The band of the bend of NH bonded to Mo and N (mixed with the motion of the slab's own bonds; the lower in wavenumber of 2 such; 2 modes per cell) at the reacting site after the step N-MoF5* + N2H4 → N-MoF4(NHNH2)* + HF (earlier: MoF6 binds at N-H and loses F as HF; one surface proton had also moved) on β-Si3N4(0001) with 6.0 NH2 and 6.0 NH per nm² (1.5 nm² cell) was studied in r2SCAN+rVV10 (remark: not checked against measurements; the product may have lower forms; less sure, as it couples to atoms that were held), where its out-of-plane IR intensity per cell equals 28 km/mol.
Within DFT-PBEsol, the band of the Si-O stretch of O bonded to C and Si (mixed with the symmetric Si-C stretch of CH3 bonded to Si; one mode per cell) at the reacting site after the step O-H* + SiMe3(OEt) → O-SiMe2(OEt)* + CH4 on low-cristobalite SiO₂(101) (single-silanol coverage: 4.9 nm⁻²) (1.6 nm² cell) (remark: not checked against measurements; the product may have lower forms; rough, from few k-points) is found to have a total in-plane IR intensity per cell (both components added) of 50 km/mol.